DFT results

rVV10 run on rhombohedral CuSiTe₃ (R-3) finished: average DOS within approximately ±0.4 eV of the Fermi level = 0.672 states/eV per atom, highest zone-center phonon frequency of the computed cell = 442.3 cm⁻¹
r2SCAN run on tetragonal La₄O₈Pd₃ (I4/mmm), (001) in-plane biaxial strain of +0.8% finished: average DOS within approximately ±0.4 eV of the Fermi level = 0.149 states/eV per atom, energy difference ΔE with respect to the unstrained lattice = 2.388 meV per atom, mean in-plane normal stress in the tension-positive convention = 3.229 GPa
PBEsol run on orthorhombic InMnSi (Pmmm) finished: average DOS within approximately ±0.4 eV of the Fermi level = 0.733 states/eV per atom, highest zone-center phonon frequency of the computed cell = 309.8 cm⁻¹, max. atomic spin moment ms = 1.380 Bohr magnetons
PBEsol run on tetragonal Pt₃Si (I4/mcm) finished: average DOS within approximately ±0.4 eV of the Fermi level = 0.386 states/eV per atom, highest zone-center phonon frequency of the computed cell = 392.7 cm⁻¹
r2SCAN run on orthorhombic BaGe₂NiRu (F222) finished: average DOS within approximately ±0.4 eV of the Fermi level = 0.349 states/eV per atom, highest zone-center phonon frequency of the computed cell = 286.6 cm⁻¹
BLYP run on tetragonal Ca₅Cu (P4/mmm) finished: average DOS within approximately ±0.4 eV of the Fermi level = 1.126 states/eV per atom
r2SCAN+SOC run on Pt2SiGe (Pmc21) finished: average DOS within approximately ±0.4 eV of the Fermi level = 0.244 states/eV per atom, mixing energy relative to PtSi and PtGe in the Pnma structure = 14.81 meV per atom
r2SCAN run on trigonal C₃N₃Ta₂V₄ (P3m1), at the lattice parameters of Ta₂Nb₄C₃N₃ finished: average DOS within approximately ±0.4 eV of the Fermi level = 0.597 states/eV per atom